Calculations on the reaction O-H* + Ru(EtCp)2 → O-Ru(EtCp)* + EtCpH (Ru(EtCp)2 = bis(ethylcyclopentadienyl)ruthenium) at a full inhibitor layer of acetic acid (bound by AcOH + OH* → C2H3O2* + H2O; 3.4 per nm²), less one molecule per cell, on amorphous SiO₂ with 4.1 OH/nm² (1.45 nm² surface unit cell, gas-phase pressure of 10 Pa) with transition-state theory on HSE06-D3(BJ)//r2SCAN+rVV10 (remark: not checked against measurements; one patch of a glass that a learned potential made; the slab has a lower form; with estimated vibrations) yield a Arrhenius activation energy of the reaction from the adsorbed state (250 °C) of 2.24 eV, a log10 of the rate constant of the reaction from the adsorbed state in s⁻¹ (250 °C) of -10.6, a log10 of the reverse rate constant in s⁻¹ (250 °C) of 6.1, a Arrhenius activation energy of desorption of the gaseous product (250 °C) of 1.04 eV, a log10 of the rate constant of desorption of the gaseous product in s⁻¹ (250 °C) of 7.7 and a log10 of the reaction probability per collision (250 °C) of -21.8.